{"formula": "HfCp2Me2 adsorbed on W(110), with half a layer of O in threefold hollows (2×1)", "case": "coverage 0.88 per nm², intact", "xc": "rev-vdW-DF2", "remark": "at best metastable, as a reacted form is lower in r2SCAN+rVV10", "closest bonding distance of adsorbate C to surface W [Å]": 2.33}